{"formula": "RbAg2VCl8", "sg": "P-1", "xc": "r²SCAN+rVV10 shifted to the HSE06 gap", "n(589 nm) at 28° from the b axis": 0.83, "n(589 nm) at 33° from the a axis": 1.99, "refractive index at 589 nm at 54° to the c axis": 2.38}
{"formula": "NaPb2AcSe4", "sg": "I4/mmm", "xc": "r²SCAN shifted to the HSE06 gap + spin-orbit coupling", "n⊥c (λ = 589 nm)": 3.96, "index of refraction along c at a wavelength of 589 nm": 4.05}
{"formula": "Fe2RhPt", "sg": "P4/mmm", "xc": "r2SCAN meta-GGA", "Fe 3d partial density of states at the Fermi level per eV per Fe atom": 0.56, "Rh 4d partial density of states at the Fermi level per eV per Rh atom": 0.38, "Pt 5d partial density of states at the Fermi level per eV per Pt atom": 0.22}
{"formula": "KTlGeF6", "sg": "P312", "xc": "r2SCAN meta-GGA", "average partial charge on potassium by Bader partitioning [e]": 0.91, "average partial charge on thallium by Bader partitioning [e]": 0.93, "average partial charge on germanium by Bader partitioning [e]": 2.79, "average partial charge on fluorine by Bader partitioning [e]": -0.77}
{"formula": "NaHoP4O12", "sg": "P21/c", "xc": "r2SCAN meta-GGA", "splitting of the top two valence bands [eV]": 0.00}
{"formula": "Ti4PdAl", "sg": "P4/mmm", "xc": "r2SCAN meta-GGA", "unscreened intraband plasma energy [eV]": 3.97, "lowest of the three principal unscreened plasma energies [eV]": 2.63, "lowest-energy plasmon [eV]": 15.70, "quasi-static Q_LSPR (−ε1/ε2) at 633 nm": 0.21, "solar absorptance of an opaque sample [%]": 40, "visible transmittance T_vis at a film thickness of 10 nm [%]": 20}
{"formula": "DyTiGe", "sg": "P4/nmm", "xc": "r2SCAN meta-GGA", "reflection dip wavelength λ_dip [nm]": 720, "reflectance at the dip [%]": 41}
{"formula": "AcAlIO6", "sg": "P312", "xc": "r2SCAN meta-GGA", "Al 3p orbital occupancy per atom": 0.6, "normalized first moment of the occupied Al 3p projected density of states about EF [eV]": -5.66, "Ac 6d orbital occupancy per atom": 0.9, "normalized first moment of the occupied Ac 6d projected density of states about EF [eV]": -4.76, "Ac 5f orbital occupancy per atom": 0.4, "normalized first moment of the occupied Ac 5f projected density of states about EF [eV]": -4.13}
{"formula": "MgTa2Co3Sb3", "sg": "Cc", "xc": "r2SCAN meta-GGA", "calculated spin-orbit-corrected direct band-gap energy [eV]": 1.16}
{"formula": "Cs2RbMn2Br7", "sg": "I4/mmm", "xc": "r²SCAN+U+rVV10 shifted to the HSE06 gap", "optical absorption edge at 1 μm⁻¹ (direct transitions only) [eV]": 4.82, "calculated absorption onset energy minus bandgap [eV]": 0.38, "optical absorption edge at 10 μm⁻¹ (direct transitions only) [eV]": 5.07, "linear absorption coefficient (direct transitions, 589 nm) [per μm]": 0.00, "ideal PCE at 0.5 μm absorber thickness (direct transitions only) [%]": 0.0}
{"formula": "Ag3IrF8", "sg": "C2", "xc": "HSE06 hybrid DFT", "calculated band-gap energy [eV]": 0.3}
{"formula": "AgAuF2", "sg": "R-3m", "xc": "r2SCAN meta-GGA", "second-order elastic constant C11 [GPa]": 53.3, "second-order elastic constant C12 [GPa]": 43.7, "second-order elastic constant C13 [GPa]": 78.6, "second-order elastic constant C33 [GPa]": 270, "second-order elastic constant C44 [GPa]": 0.0, "second-order elastic constant C14 [GPa]": -0.3}